Calculated properties

- TlPbCuO2 [P-1]: the learned potential PET-MAD, at its own relaxed structure and not DFT's MLIP-relaxed volume 19.74 Å³ per atom, energy of formation from structural optimisation using only a machine-learning force field -0.812 eV atom⁻¹, energy above hull (E_hull) from relaxation with only a machine learning interatomic potential 43 meV/atom
- ZrFe3B2 [P6/mmm]: GGA-PBE maximum local moment m_max 0.99 Bohr magnetons, μ0M 0.49 T, magnitude of the spin polarisation of the Fermi-level density of states 50 %, FM stabilisation energy against the most favourable competing order 13 meV per magnetic atom